We ran MACE-MPA-0 (machine-learned potential) on ordered Sr$_{0.5}$Ca$_{0.5}$S in R$\bar{3}$m (remark: without LO-TO splitting) and found that its highest-frequency Γ mode without LO–TO splitting is 242 1/cm.
We ran PET-OMAD-S (machine-learned potential) on ScCu$_2$GaO$_4$ in P312 (+3% biaxial strain in the (0001) plane, other dimensions held) and found that its strain energy per atom is 18.16 meV atom⁻¹ and its direction-averaged in-plane stress σ$_{ip}$ (positive for tension) is 7.736 GPa.
We ran HSE06@PBE on Hg2Zn6S7Se in P3m1 (+1% biaxial strain in the (11-20) plane) and found that its calculated bandgap is 1.59 eV.
We ran PBE on Hf2Nb3C2N3 in C2/m (remark: doubtful: it includes the strain energy of another functional's geometry) and found that its formation energy is -1.19 eV/atom.
We ran HSE06@PBE on Ga$_6$PN$_5$ in P31m (+0.5% biaxial strain in the (0001) plane) and found that its calculated minimum direct energy gap is 2.416 eV.
When Ni$_3$GeSi$_2$ in Pm (+2% uniaxial strain along [001]) is calculated with PBEsol (remark: doubtful: the k-mesh, or the interpolation on it, may be too coarse), the strain energy per atom is 1.049 meV atom⁻¹ and the axial stress under uniaxial loading (tensile positive) is 1.372 GPa.
When NbMo2ReS8 in P-6m2 is calculated with PBE+D3(BJ), the cell length a is 3.203 Å, the c lattice constant is 23.74 Å, the ρ$_{calc}$ is 5.727 g/cc and the mean NN distance is 2.413 Å.
When Ta$_2$CrCN$_2$ in P$\bar{6}$m2 is calculated with PBE, the electronic density of states near the Fermi level (within about 0.2 eV) is 0.457 states/eV per atom.
When a 2D sheet of ordered TlCl$_{0.5}$I$_{0.5}$ is calculated with PBE, the frequency of the lowest Γ-point optical mode (negative values denote imaginary frequencies) is -37.45 1/cm.
We ran PW91 on AlCu in R$\bar{3}$m (+1.2% uniaxial strain along [0001]) and found that its frequency of the lowest Γ-point optical mode (negative values denote imaginary frequencies) is 164.6 1/cm.
When SnSSe in P-3m1 (+1.5% biaxial strain in the (0001) plane) is calculated with LDA, the average electron effective mass is 0.29 m_0.
When NaSc2AgO4 in C2/m is calculated with SevenNet-0 (machine-learned potential) (remark: without LO-TO splitting), the highest-frequency Γ mode without LO–TO splitting is 514 1/cm.